{"formula": "YWO4", "sg": "C2/c", "xc": "HSE03", "remark": "doubtful: a missing or small moment may come from starting with too little spin, or none", "electronic density of states near the Fermi level (within about 0.4 eV) [states/eV per atom]": 0.240}
{"formula": "BiSr2SbO6", "sg": "R-3, #148", "xc": "mBJ", "theoretical band gap [eV]": 3.14}